Computed values

## carbon interstitial near the interface of nitrided SiO2 on polar 4H-SiC surfaces, 5.4 Å into the 4H-SiC from interface 2, the C face, (000-1), of 4H-SiC against nitrided SiO2, bonded to 1 C + 2 Si at charge +2, bonded to 4 Si at charge -2
HISS results
remark: one site in one model; the same calculation in HSE06 missed its lab check
thermodynamic transition level ε(+2/+1) relative to the 4H-SiC valence band maximum: 0.88 eV
thermodynamic transition level ε(+1/0) relative to the 4H-SiC valence band maximum: 1.66 eV
thermodynamic transition level ε(0/-1) relative to the 4H-SiC valence band maximum: 3.17 eV